Computed values

Rb₂TeS (P3, no. 143), Br_Te (site 3 of 3), 1 in 9 by PBE => a 9.503 Å, lattice constant c 6.503 Å, mean nearest-neighbor distance d_NN of the dopant site 3.396 Å, volume change per atom -1.118 %
WMo₃O₁₂ (Pm, no. 6) by rVV10 => calculated max. energy gap near E_F 1.444 eV, calculated highest occupied to lowest unoccupied eigenvalue gap 1.444 eV
Ta4InTe4Se4 (F-43m), (001) surface, 11.0 Å film by r2SCAN => average nearest-neighbor distance ⟨d_NN⟩ 2.609 Å, film thickness (nucleus to nucleus) 9.011 Å, smallest interatomic separation 2.457 Å
GeC₃ (P-4m2, no. 115) by HSE03 => calculated E_gap 2.15 eV
WMo₃Se₈ (P-6m2, no. 187), Sn_Mo (site 1 of 2), 1 in 9 by PBEsol (remark: doubtful) => net spin magnetisation per cell 0.000 μ_B
InAs, (110) surface slab, about 11 Å thick, with Sb for the outermost As by PBEsol => EA 4.10 eV
ScB12 (Fm-3m), (001) surface, 7.4 Å film by optB88-vdW (remark: doubtful: it includes the strain energy of another functional's geometry) => γ_surf 4.13 J m-2
Mg3S2Se (P3m1), Br substituting for S (site 2 of 2), 1 in 8 by r2SCAN => a 4.100 Å, lattice constant c 10.04 Å, mean dopant-site bond length (CN = 4) 2.871 Å, volume change per atom 2.643 %
CsOs₂O₆ (I4₁/amd, no. 141), N_O, 1 in 24 by PBE => density of electronic states g(E) within roughly 0.4 eV on either side of the Fermi level 0.527 states/eV per atom
Ba₃NBi (Pm-3m, no. 221) by LDA => average volume per atom 32.2 Å³ per atom
hexagonal WSi₂ (P6₄22, no. 181), (0001) surface plane, 6.6 Å film by rev-vdW-DF2 (remark: doubtful: it includes the strain energy of another functional's geometry) => γ_surf 2.26 J m-2
cubic perovskite CaSnO3 (Pm-3m), Sr substituting for Ca, 1 in 8 by PBE => ΔE_sub -0.53 eV
Ti₄CN (I-4m2, no. 119) by TPSS => density of electronic states g(E) within roughly 0.4 eV on either side of the Fermi level 0.597 states/eV per atom
Hf₂TiSe₆ (C2/m, no. 12), 2D sheet, 2 layers by r2SCAN => EA 5.39 eV
Bi2Sb2SeSTe4, sheet by r2SCAN => E_mix (reference: BiSbSeTe₂ and BiSbSTe₂ sheets of the same type) 0.314 meV/atom
ScGa₃C₃ (P-6m2, no. 187), (11-20) surface plane, 5.1 Å film by PBEsol => workfunction 4.01 eV
ZrN (Cmcm), neutral N vacancy, under +2.25% of biaxial strain in the (10-10) plane, 32-atom cell, Zr-rich by LAK (remark: doubtful: it includes the strain energy of another functional's geometry) => formation energy -0.05 eV
tetragonal ZrO₂, (100) surface plane, 9.0 Å film by HSE06@PBE => EA 1.44 eV [experiment: ZrO2 (phase not stated): electron affinity 2.07 eV]
Hf₂SnSiO₈ (I-4m2, no. 119), neutral Hf_Sn, 48-atom cell by HSE06@PBE => calculated max. energy gap near E_F 5.479 eV, calculated highest occupied to lowest unoccupied eigenvalue gap 5.479 eV
Ga₃Sc₂AlP₃N₃ (Cm, no. 8) by RPBE => average volume per atom 17.0 Å³ per atom
Sc2InN3 (P-3m1), Mg substituting for In, 1 in 8 by PBEsol => calculated max. energy gap near E_F 0.824 eV, calculated highest occupied to lowest unoccupied eigenvalue gap 0.000 eV
LaYNb₂O₈ (C2, no. 5), neutral Nbᵢ, 24-atom cell, from the pure elements by SevenNet-l3i5 (machine-learned potential) => formation energy 3.15 eV
TiSi (Cmmm, no. 65), Ge_Si, 6.25% Ge by LDA => density of electronic states g(E) within roughly 0.4 eV on either side of the Fermi level 0.594 states/eV per atom
CdAu₃P₆ (C2, no. 5) by SevenNet-l3i5 (machine-learned potential) => heat of formation -0.12 eV atom⁻¹